Task: estimate the r2SCAN result for hexagonal B6 V1 Y2 [No. 191].
Answer: E$_f$ -0.62 eV/atom

Task: estimate the r2SCAN result for monoclinic Mg2 O8 Sn1 Ta2 [No. 15].
Answer: E$_f$ -2.76 eV/atom